r²SCAN predicts that an O atom (bonded to 1 In and 2 Zn at 1.90 to 2.05 Å) in amorphous InGaZnO4 of low density (5.24 g/cm³) (defect-free, quenched sample 2) (remark: such values missed their lab check; a learned potential made the glass; the sign means little, as η is near 1) has an oxygen-17 quadrupolar coupling C_Q of -4.84 MHz and a η (EFG) of 0.97.